Simulation summary

## FeTi2Si2 (space group P4/mbm)
rev-vdW-DF2 results
remark: doubtful: it includes the strain energy of another functional's geometry
energy of formation: -0.67 eV per atom